We ran DD-PBE0 on HSE06 geometries on a Sn–O defect pair (Sn_Hf–O_i) in monoclinic HfO2 (charge -1, spin 1/2, about C1 symmetry, nucleus: Hf with 8 O at 2.06 to 2.32 Å, 2.1 Å from the atom with the most spin) (remark: this charge is never the stable one) and found that its net spin on the atom (in its Voronoi cell) is -0.015 electrons.